Formula; Space group; Functional; Mean atomic volume [A^3/atom]
orthorhombic HfSnO₄; P2₁2₁2; r²SCAN; 12.0